Computed values

According to DFT-r2SCAN, CaEu<sub>2</sub>H<sub>6</sub> (P-62m, #189) has a site magnetic moment (max.) of 6.60 Bohr magnetons, a saturation magnetisation μ_0M_s of 1.43 T and a lowest energy among non-FM spin configurations, referenced to FM of 7 meV per magnetic atom. According to DFT-PBE, NpPd<sub>2</sub>Si<sub>2</sub> (I4/mmm, #139) has a site magnetic moment (max.) of 3.53 Bohr magnetons, a saturation magnetisation μ_0M_s of 0.00 T, a magnitude of the spin polarization at the Fermi level of 0.0 % and a lowest energy among non-FM spin configurations, referenced to FM of -38 meV per magnetic atom. At the DFT-r2SCAN level, Mn<sub>8</sub>Al<sub>9</sub>Si<sub>7</sub> (P4mm, #99) (remark: the magnetic order is undecided) shows a site magnetic moment (max.) of 2.83 Bohr magnetons, a saturation magnetisation μ_0M_s of 0.09 T, a magnitude of the spin polarization at the Fermi level of 44 % and a lowest energy among non-FM spin configurations, referenced to FM of 0.0 meV per magnetic atom. According to DFT-r2SCAN, Na<sub>2</sub>BiRuO<sub>6</sub> (R-3, #148) has a site magnetic moment (max.) of 1.40 Bohr magnetons and a saturation magnetisation μ_0M_s of 0.00 T.